First-principles data

According to rev-vdW-DF2, gaseous Al2(C11H21N3Si2)2(Me)2 (C11H21N3Si2 has SMILES C[Si](C)(C)N=c1cccc([N-][Si](C)(C)C)[n-]1) (from the crystal with space group P21/c, Z = 4 per primitive cell) has a molecular dipole moment of 2.38 D, a d_avg(Al–N) of 1.915 Å and a d_avg(Al–C) of 1.959 Å.

At the HSE06 ΔSCF on r2SCAN+rVV10 geometries level, a C atom (bonded to O and 2 C) of intact adsorbed hexafluoroacetylacetone (enol) on hydroxylated m-HfO2(-111) with 2.3 terminal OH, 2.3 bridging OH and 2.3 H2O per nm² (surface coverage 0.76 nm⁻²) (remark: its lab check passed, but had no case like this; at best metastable, as a reacted form is lower; a bond of the surface opens) shows a C 1s core ionization energy (relative to the vacuum level of the surface with no adsorbate, calibrated using one experimental peak) of 292.16 eV.

At the r2SCAN+rVV10 level, the band of the Si-O stretch of OH bonded to Si (mixed with the bend of OH bonded to Si; motion of the slab's own bonds; the highest in wavenumber of 3 such; one mode per cell) at the reacting site after the step (O)2Hf(NEtMe)2* + H2O → (O)2Hf(NEtMe)(OH)* + HNEtMe (earlier: Hf(NEtMe)4 binds at O-H and loses NEtMe as HNEtMe, then the grafted group loses NEtMe as HNEtMe to another O-H) on a-SiO2 terminated by OH at an areal density of 4.1 nm⁻² (cell area 1.5 nm²) (remark: not checked against measurements; one small patch, and a learned potential made the glass; the product may have lower forms) shows an integrated IR absorption intensity per cell, polarised along the surface normal of 1.2 km/mol.

According to rev-vdW-DF2, CHNCH on Pt(111) has a net adsorbate charge (Bader partitioning of the electron density) of -0.03 e, a Δφ on adsorption at 1.29 nm² per adsorbate of -0.24 eV and a top harmonic vibrational frequency of the adsorbed species of 3026 cm-1.

At the PBEsol level, the point defect Mo_Al in cubic AlSb (net charge: +1, number of unpaired electrons: 2) shows an on-site force constant of Mo along the softest direction of 12.0 eV/Å², an on-site IFC of Mo (intermediate axis) of 12.3 eV/Å² and a largest eigenvalue of the on-site force-constant matrix of Mo of 12.4 eV/Å².

According to PBE0-D3(BJ)/SMD//B3LYP-D4, the aqueous oxidation of the In-P bond of In(OH)2(H2O)-PH2 (a cluster model of InP) by Br2 (3 further explicit waters, etchant at 1 mol/L, multistep oxidation) (remark: this method missed its lab check; the change with temperature is unreliable; rough, as its top isn't a saddle; the metal has fewer neighbors than in many solids, so may react far more easily than its film; the metal may hold too few waters; ωB97M-V's barriers on metals are below measured ones) has a log10 of the Eyring rate constant per bond (s⁻¹) at 80 °C and 1 M etchant of 9.4.

At the HSE06 on r2SCAN geometries level, an O atom (neighbours Ga at 1.84 Å (which has 4 O), Zn at 1.93 Å (4 O), Zn at 2.04 Å (4 O); 2.97 Å from the defect) at an O vacancy holding one H (charge -1; as H on metal; the missing O was bonded to 1 Ga and 3 Zn; nearest metals Zn at 1.6 Å, Zn at 1.8 Å, Ga at 1.9 Å, Zn at 2.0 Å and In at 3.4 Å) in InGaZnO4 in the amorphous phase (remark: such values missed their lab check; a learned potential made the glass; metals trap two of the electrons, and in HSE06 such forms are almost never as stable as charge +1; the sign means little, as η is near 1) shows a ¹⁷O NMR quadrupolar coupling parameter C_Q of -3.84 MHz and an EFG tensor asymmetry of 0.92.

According to HSE06 ΔSCF on r2SCAN+rVV10 geometries, a Cl atom (bonded to In of the surface) of reacted Si2Cl6 (split into Cl5Si2 (on P) and Cl (on In)) on clean InP(110) surface (surface coverage 0.68 nm⁻²) (remark: not checked against measurements; other products may be lower) has a Cl 2p3/2 binding energy shift relative to Cl bonded to Si in gas-phase Si2Cl6 of -3.91 eV.

According to ωB97M-V//ωB97X-D3(BJ), the gas-phase dissociation P(NH2)(NHtBu)2 → P(NH2)(NHtBu) + NHtBu (remark: not checked against measurements) has a dissociation energy at 0 K of 3.28 eV.

At the r2SCAN+rVV10//rev-vdW-DF2 level, SiFI2/Ti5Si3(0001) with mixed Si/Ti termination (remark: the same calculation in rev-vdW-DF2 missed its lab check; run without spin, with rev-vdW-DF2's change with spin added; the program warned about an electronic state) shows a formation energy relative to HF(g), SiH4(g), HI(g) and H2(g) of -5.60 eV.

At the RPBE//rev-vdW-DF2 level, the reaction Si2H6* → 2 SiH3* on Si-terminated NiSi2(111) precovered with 15.6 Ni per nm² (1.15 nm² cell) (remark: not checked against measurements; the surface itself rearranges; an adsorbate has partly split) shows a Δ_rE for separately adsorbed species of -0.92 eV.

At the rev-vdW-DF2//r2SCAN+rVV10 level, the reaction O(g) → O(surface) on Ge(111) with 1 ML on-top H (one per top Ge) and 14.4 O/nm² adsorbed (1.25 nm² surface cell) (remark: r2SCAN+rVV10 missed its lab check on metals; a rebuilt layer, which a real surface needn't reach) shows an average reaction energy from zero to this coverage of -5.53 eV.